Computed values

* NiF3 [Pm-3m], on the lattice of TiF3: r²SCAN calculated band gap 0.0 eV
* AlNa2BO4 [I-4]: r²SCAN mean electron effective mass 0.47 electron masses
* TiAlMo12 [P2/m], at 3 GPa: EAM (force field) volume 16 Å³ per atom
* Co5Ru4 [I4/mmm]: SevenNet-l3i5 (machine-learned potential) (remark: doubtful: it relaxed to a cell whose proportions differ from the given one's by over 8%) bulk modulus 232 GPa
* Sc5AsS4 [Immm]: LDA volume 17 Å³ per atom
* Sc4Sb2BiP [P-3m1]: BEEF-vdW volume 25 Å³ per atom
* NiPt12Re3 [P4/mmm]: MS-PBEl calculated band gap 0.0 eV
* GeS2 [I-42d]: r²SCAN calculated band gap 3.0 eV [experimental value: GeS2 (amorphous): optical gap = 3.2 eV (298 K, approximate)]